Computed values

## orthorhombic YCuSi$_2$ in Cmcm
r2SCAN results
crystal density: 5.14 g/cm3
energy relative to competing phases: 52 meV/atom
cohesive energy per atom: 4.95 eV/atom
D(E$_F$): 0.18 per eV per atom

## trigonal LiGeSbTe$_3$ in P3m1
r²SCAN+rVV10 results
crystal density: 5.85 g/cm3
energy relative to competing phases: 34 meV/atom
cohesive energy per atom: 3.00 eV/atom

## NaLiO in Cmce
r²SCAN+U results
crystal density: 2.17 g/cm3
energy relative to competing phases: 109 meV/atom

## orthorhombic LiCa$_2$AsO in Ima2
r2SCAN results
crystal density: 3.24 g/cm3
energy relative to competing phases: 136 meV/atom
cohesive energy per atom: 4.18 eV/atom